DFT results

At the r²SCAN+D4 level, MgBe2SeS2 (Cc, #9) (+2.4% uniaxial strain along [001], other dimensions held) shows an energy relative to the unstrained cell of 4.145 meV/atom and a uniaxial stress, positive in tension of 3.115 GPa.

At the MACE-MPA-0 (machine-learned potential) level, wurtzite cadmium oxide (+1% uniaxial strain along [1-100]) shows an energy relative to the unstrained cell of 0.284 meV/atom and a uniaxial stress, positive in tension of 0.536 GPa.